- orthorhombic Ag4Al (space group Immm): AM05 mean atomic volume 16.3 A^3/atom
- HfRhPdAg (space group Pmmm): HSE12 theoretical energy gap 0.00 eV
- orthorhombic LaGe (space group Pnma): PET-OMAD-S (machine-learned potential) shear modulus (VRH average) 26.63 GPa, Hill-averaged Young's modulus 69.88 GPa, ν (Hill average) 0.312, polycrystalline longitudinal elastic wave velocity vl 3.802 km s⁻¹, vt (polycrystal) 1.988 km s⁻¹, Debye temperature from elastic constants 223.3 K
- tetragonal MgLa3Y2 (space group P4/mmm), under uniaxial strain of +1.5% in the [110] direction, other dimensions fixed: PBEsol average DOS within approximately ±0.2 eV of the Fermi level 1.440 states/eV per atom, strain energy per atom 1.208 meV per atom, longitudinal stress in uniaxial tension (+) or compression (−) 0.771 GPa
- monoclinic MgZn3S4 (space group Pm): r²SCAN mean atomic volume 20.3 A^3/atom
- tetragonal Hf2ZrRh (space group P4/mmm), uniaxial strain ε = +1.6% along [110]: HSEsol+SOC mean atomic volume 19.4 A^3/atom
- tetragonal Ba2ZrTiN4 (space group P4mm), +1.2% (001) biaxial strain: PBEsol mean atomic volume 16.9 A^3/atom
- tetragonal Fe2Sb (space group P4/nmm): r²SCAN mean atomic volume 16.3 A^3/atom
- monoclinic HfRuIBr5 (space group Cm): rVV10 (remark: doubtful) directionally averaged hole effective mass (harmonic mean) 5.123 m_e
- rhombohedral Zn5SSe4 (space group R3m), +2.4% (11-20) biaxial strain: PBEsol (remark: doubtful) static k value 10.6
- trigonal InAlMo2O8 (space group P-3m1), (0001) biaxial strain, ε∥ = +1%, ε⊥ = 0: r²SCAN (remark: without LO-TO splitting) maximum zone-center phonon frequency (no LO-TO splitting) 992 1/cm
- rhombohedral PbCdSTe (space group R3m): PBEsol (remark: doubtful) static k value 14.7
- Ti2NbSb (space group Ama2): PBEsol mean atomic volume 17.4 A^3/atom
- Zn4Sn3GeN8 (space group P1), at 5 GPa: HSE06 maximum first-shell Ge–neighbour separation r_max 1.869 Å, relative volume change -2.915 %
- tetragonal Al5As4Sb (space group I-4m2), uniaxial strain ε = +1% along [001]: r²SCAN mean atomic volume 24.2 A^3/atom
- trigonal InAl3N2As2 (space group P3m1), constrained to the GaAl3N2As2 lattice: PET-OMAD-S (machine-learned potential) min. optical phonon freq. at Γ (imag. as negative) 34.57 1/cm
- tetragonal Rb2CrH5 (space group P4/mmm): r2SCAN+rVV10 (remark: not the ground state; doubtful) electron effective mass 0.76 m_e
- monoclinic Zn4Se3Te (space group Cm): HSE06 theoretical energy gap 1.89 eV
- triclinic Li2Sr2BrCl5 (space group P1): HSE06 theoretical direct band gap 6.264 eV
- trigonal CsKZrF6 (space group P312), -3% (10-10) biaxial strain: HSEsol theoretical energy gap 8.92 eV
- W2GaP (space group P4mm): HSE06 K0 186 GPa
- rhombohedral Sc2AuAl3 (space group R-3m): MACE-MPA-0 (machine-learned potential) min. optical phonon freq. at Γ (imag. as negative) 81.43 1/cm
- tetragonal Pd3Au (space group I4/mmm), -0.75% (100) biaxial strain: r2SCAN+D3(BJ) mean atomic volume 15.2 A^3/atom
- rhombohedral KNaCa2Br6 (space group R3): PBEsol directionally averaged hole effective mass (harmonic mean) 0.996 m_e, shear modulus (VRH average) 8.14 GPa, Hill-averaged Young's modulus 21.75 GPa, C11 33.07 GPa, C12 18.23 GPa
- HfZrPd4 (space group F-43m): PBEsol (remark: without LO-TO splitting) maximum zone-center phonon frequency (no LO-TO splitting) 328 1/cm
- trigonal RbYTe2 (space group P-3m1): PBEsol min. optical phonon freq. at Γ (imag. as negative) 57.89 1/cm, average ε∞ 6.764, n_avg (long-wavelength limit, mean over directions) 2.601
- rhombohedral BaHfP2 (space group R-3m): PBEsol mean atomic volume 23.5 A^3/atom
- trigonal Al6PAs2Sb3 (space group P3m1): M05 theoretical energy gap 1.58 eV
- monoclinic HfNbV2C4 (space group P2/m), constrained to the HfNbTi2C4 lattice: r²SCAN average DOS within approximately ±0.2 eV of the Fermi level 0.485 states/eV per atom
- kesterite Cu2ZnGeTe4, +1% (110) biaxial strain: PBEsol mean atomic volume 26.9 A^3/atom
- BaPbSSe (space group R3m): WC directionally averaged hole effective mass (harmonic mean) 0.369 m_e
- tetragonal ZrV5W2 (space group I4/mmm): PET-MAD-S 1.6 (machine-learned potential) mean atomic volume 15.1 A^3/atom